Q: What does harmonic transition-state theory on RPBE//rev-vdW-DF2 give for the formation of HCOO* and H* from HCOOH* on the Mo(321) slab with Cp preadsorbed at a surface density of 2.4 nm⁻² (supercell area of 1.67 nm²) (remark: the layer has a lower arrangement that the search missed; any barrier to entering the layer is left out)?
A: The common logarithm of the reaction probability per surface collision from the gas phase at 300 °C, layer blocking not included is -3.2.

Q: What does harmonic transition-state theory on RPBE//rev-vdW-DF2 give for the reaction CO* → C* + O* on Al/Co-terminated CoAl(110) precovered with 6.6 AlCl per nm² (supercell area of 0.91 nm²) (remark: any barrier to entering the layer is left out)?
A: The common logarithm of the reaction probability per surface collision from the gas phase at 300 °C, layer blocking not included is -12.3.

Task: estimate the harmonic transition-state theory on RPBE//rev-vdW-DF2 result for the reaction Rh(acac)(cod)* → Rh(CH3C(O)CHC(CH2)O)(cod)* + H* on Rh(111) precovered with 15.9 Zn per nm² (1.57 nm² cell, acac: acetylacetonate, cod: 1,5-cyclooctadiene) (remark: may be too fast, as any rise to the separated fragments isn't counted).
Answer: log10 of the probability of reaction per surface impingement from the gas at 300 °C -30.8

Q: What does harmonic transition-state theory on RPBE//rev-vdW-DF2 give for the reaction (CH3)3CNH2* → CH3C(CH2)(CH3)NH2* + H* on Ir(111) precovered with 2.9 PF3 per nm² (1.03 nm² cell) (remark: any barrier to entering the layer is left out; may be too fast, as any rise to the separated fragments isn't counted)?
A: The common logarithm of the reaction probability per surface collision from the gas phase at 300 °C, layer blocking not included is -12.6.

Q: What does harmonic transition-state theory on r2SCAN+rVV10//rev-vdW-DF2 give for the reaction SiH3Cl* → SiH3* + Cl* on Si-terminated CoSi2(111) precovered with 2.7 Me-amd per nm² (1.49 nm² cell, Me-amd: N,N'-dimethylacetamidinate) (remark: the same calculation in rev-vdW-DF2 missed its lab check on clean surfaces' barriers; the layer has a lower arrangement that the search missed; any barrier to entering the layer is left out; the saddle is mainly another motion than the bond's breaking)?
A: The common logarithm of the reaction probability per surface collision from the gas phase at 300 °C, layer blocking not included is -6.4.

Q: What does harmonic transition-state theory on rev-vdW-DF2 give for the reaction Ti(N(CH3)2)2Cl2* → Ti(CH3NCH2)(N(CH3)2)Cl2* + H* on Al-terminated γ-TiAl(110) precovered with 7.3 Cl per nm² (supercell area of 1.37 nm²) (remark: this method missed its lab check on clean surfaces' barriers; the layer has a lower arrangement that the search missed; the barrier may be too high, as the path starts above the reactants' lowest state; the surface itself rearranges; counts from the reactant's rearranged layer; the top may be too high, as its layer is in a higher form than the reactant's; the search may have missed a lower arrangement of the layer; may include a further rebuilding of the surface; the layer is metastable; the barrier may be too low, as DFT didn't follow the whole path; any barrier to entering the layer is left out; may be too fast, as any rise to the separated fragments isn't counted)?
A: The common logarithm of the reaction probability per surface collision from the gas phase at 300 °C, layer blocking not included is -8.3.

Task: estimate the harmonic transition-state theory on optB88-vdW//rev-vdW-DF2 result for the reaction Pt(CH3)3(Cp)* → Pt(CH3)2(Cp)* + CH3* on Si-terminated PtSi(011) (axes b < a < c) precovered with 2.5 H per nm² (supercell area of 1.58 nm²) (remark: the same calculation in rev-vdW-DF2 missed its lab check on clean surfaces' barriers; any barrier to entering the layer is left out; only an estimate, as no saddle converged; may be too fast, as any rise to the separated fragments isn't counted).
Answer: common logarithm of the reaction probability per surface collision from the gas phase at 300 °C, layer blocking not included -1.1

Q: What does harmonic transition-state theory on r2SCAN+rVV10//rev-vdW-DF2 give for the reaction Ru(CH2CHCHCH2)(PhEt)* → Ru(PhEt)* + CH2CHCHCH2* on Ru(0001) precovered with 1.3 PhEt per nm² (1.59 nm² cell, PhEt: ethylbenzene) (remark: the same calculation in rev-vdW-DF2 missed its lab check on clean surfaces' barriers; the barrier may be far too high, as the path may not begin at the reactant's lowest pose; DFT didn't follow the whole path; may be too fast, as any rise to the separated fragments isn't counted)?
A: The common logarithm of the reaction probability per surface collision from the gas phase at 300 °C, layer blocking not included is 0.0.

Q: What does harmonic transition-state theory on r2SCAN+rVV10//rev-vdW-DF2 give for the surface reaction Ni(CH2CHCH2)2(a) → Ni(CH2CHCH2)(a) + CH2CHCH2(a) on Si-terminated NiSi2(111) with Cl preadsorbed at 7.8 atoms nm⁻² (supercell area of 1.15 nm²) (remark: the same calculation in rev-vdW-DF2 missed its lab check on clean surfaces' barriers; the surface itself rearranges; the layer rearranges into a higher form than its reference, and a lower one may exist; may be too fast, as any rise to the separated fragments isn't counted)?
A: The common logarithm of the reaction probability per surface collision from the gas phase at 300 °C, layer blocking not included is -9.9.

Q: What does harmonic transition-state theory on RPBE//rev-vdW-DF2 give for the reaction Sc(Me-amd)Cp2* → Sc(cyclo[CCHCHCHCH])(Me-amd)(Cp)* + H* on Al/Sc-terminated Al3Sc(111) precovered with 2.0 (Cp) per nm² (2.03 nm² cell, Me-amd: N,N'-dimethylacetamidinate) (remark: any barrier to entering the layer is left out; may be too fast, as any rise to the separated fragments isn't counted)?
A: The common logarithm of the reaction probability per surface collision from the gas phase at 300 °C, layer blocking not included is -25.0.

Task: estimate the harmonic transition-state theory on rev-vdW-DF2 result for the reaction Ni(EtCp)2* → Ni(EtCp)* + (EtCp)* on Ni/Si-terminated NiSi(111) precovered with 2.6 H per nm² (supercell area of 1.54 nm²) (remark: this method missed its lab check on clean surfaces' barriers; any barrier to entering the layer is left out; DFT didn't follow the whole path; may be too fast, as any rise to the separated fragments isn't counted).
Answer: common logarithm of the reaction probability per surface collision from the gas phase at 300 °C, layer blocking not included -4.1

Q: What does harmonic transition-state theory on r2SCAN+rVV10//rev-vdW-DF2 give for the reaction Si2Cl6* → SiCl2SiCl3* + Cl* on Co/Si-terminated CoSi(100) precovered with 3.4 CO per nm² (1.17 nm² cell) (remark: the same calculation in rev-vdW-DF2 missed its lab check on clean surfaces' barriers; any barrier to entering the layer is left out; the slab's lower magnetic state isn't used; may be too fast, as any rise to the separated fragments isn't counted)?
A: The common logarithm of the reaction probability per surface collision from the gas phase at 300 °C, layer blocking not included is 0.0.

Q: What does harmonic transition-state theory on RPBE//rev-vdW-DF2 give for Cl transfer to the surface (Si₂Cl₆* → SiCl₂SiCl₃* + Cl*) on the Si-terminated Mo₃Si(110) slab with a preadsorbed F layer of 14.8 atoms nm⁻² (supercell area of 1.35 nm²) (remark: the layer has a lower arrangement that the search missed; the surface itself rearranges; counts from the reactant's rearranged layer; the top may be too high, as its layer is in a higher form than the reactant's; may include a further rebuilding of the surface; a lower path may have been missed; may be too fast, as any rise to the separated fragments isn't counted)?
A: The common logarithm of the reaction probability per surface collision from the gas phase at 300 °C, layer blocking not included is -43.7.

Q: What does harmonic transition-state theory on RPBE//rev-vdW-DF2 give for the SiH3SiH2SiH2–H bond-breaking step Si3H8* → SiH3SiH2SiH2* + H* on Si-terminated NbSi2(10-12) with 7.8 CH3O nm⁻² preadsorbed (supercell area of 1.53 nm²) (remark: the barrier may be too high, as the path starts above the reactants' lowest state; the surface itself rearranges; the layer rearranges into a higher form than its reference, and a lower one may exist)?
A: The common logarithm of the reaction probability per surface collision from the gas phase at 300 °C, layer blocking not included is -31.8.

Q: What does harmonic transition-state theory on RPBE//rev-vdW-DF2 give for Ta(CH3)3Cl2* → Ta(CH2)(CH3)2Cl2* + H* on Si-terminated TaSi2(10-12) with 11.8 Si/nm² preadsorbed (supercell area of 1.53 nm²) (remark: the surface itself rearranges; only an estimate, as no saddle converged; may be too fast, as any rise to the separated fragments isn't counted)?
A: The log10 of the probability of reaction per surface impingement from the gas at 300 °C is -25.1.

Q: What does harmonic transition-state theory on rev-vdW-DF2 give for the surface reaction WO2Cl2_ad → WOCl2_ad + O_ad on Si-terminated WSi2(112) (tetragonal phase) in the presence of 18.5 coadsorbed W per nm² (supercell area of 1.24 nm²) (remark: this method missed its lab check on clean surfaces' barriers; the barrier may be too high, as the path starts above the reactants' lowest state; the surface itself rearranges; the layer is metastable; only an estimate, as no saddle converged; may be too fast, as any rise to the separated fragments isn't counted; further bonds break past the saddle)?
A: The log10 of the probability of reaction per surface impingement from the gas at 300 °C is 0.0.